La3In2Ga3O12 (space group No. 230) by HSE06 => net magnetic moment μ 0.0 μB per atom
Tb3Ge2ReO12 (space group No. 88), nonmagnetic calculation by r2SCAN => volume per atom 12 Å³ per atom